Computed values

| compound | symmetry | method | calculated band gap [eV] |
|---|---|---|---|
| VCo$_{2}$Ir | #123 | r2SCAN meta-GGA | 0.00 |